Ag₃Cu₃Sn₂ (Pmm2), -0.75% biaxial strain in the (001) plane by PW91 -> calculated band gap Eg 0.00 eV